Simulation summary

crystal  symmetry  system  functional  energy relative to the R-3m ordering with 29% unlike pairs [meV atom⁻¹]
Ti2Nb2CrN5  R-3m  R-3m order with 14% unlike pairs  MACE-MPA-0 (machine-learned potential)  17.03